Simulation summary

| Compound | System | Functional | Remark | Result |
|---|---|---|---|---|
| the reaction CH3OH* → CH3O* + H* on Mo(110) precovered with 2.3 (EtCp) per nm² | 1.75 nm² cell | optB88-vdW//rev-vdW-DF2 | not checked against measurements | reaction energy for separately adsorbed reactants and products -1.47 eV |
| zinc-blende GaAs | Fe in an interstitial position (Feᵢ), charge +1, spin 3/2, about C3v symmetry, nucleus: Ga with 4 As at 2.39 to 2.50 Å and 1 Fe at 2.62 Å, 2.62 Å from the atom with the most spin | HSE06 | the isotropic part lacks core polarization | ⁶⁹Ga isotropic hyperfine coupling -20.4 MHz; anisotropic part (A∥ − a_iso)/2 of the ⁶⁹Ga hyperfine interaction -0.25 MHz |
| NiCl(ads) on (Ni,Si)-terminated NiSi(111) with N(CH₃)₂(ads) already present at 3.5 nm⁻² | slab area 1.16 × 10⁻¹⁴ cm² per cell | rev-vdW-DF2 | - | minimum adsorbate–surface Ni–Si distance 2.22 angstrom; shortest bond between an Ni atom of the adsorbate and an Ni atom of the surface 2.66 angstrom; Ni-Cl bond length of the adsorbed species 2.15 angstrom |
| interstitial S atom beneath the Cu(100) surface | S areal density 1.7 nm⁻², energetically preferred site between 2.15 and 4.3 Å deep | RPBE on rescaled rev-vdW-DF2 geometries | the same calculation in rev-vdW-DF2 missed its lab check on pure metals | ΔE_abs of S vs. gas-phase H₂S − H₂ (negative = exothermic) 2.56 eV; relative energy vs. surface S 3.92 eV |